DFT results

| compound | space group | method | V/N [Å^3/atom] |
|---|---|---|---|
| trigonal Ti<sub>3</sub>TaAl<sub>2</sub>C<sub>2</sub> | P3m1, trigonal | r2SCAN | 13.9 |